First-principles data

Calculations on diffusion of S along the Σ9 (221)[1-10] symmetric tilt grain boundary of fcc Ag with r2SCAN meta-GGA (remark: this method missed its lab check) yield an energy barrier for migration along [1-10] of the pair formed by S on an Ag site and an Ag vacancy of 0.25 eV, an energy barrier for migration along [11-4] of the pair formed by S on an Ag site and an Ag vacancy of 0.63 eV and a S interstitial(cy) migration barrier along [1-10] of 0.38 eV.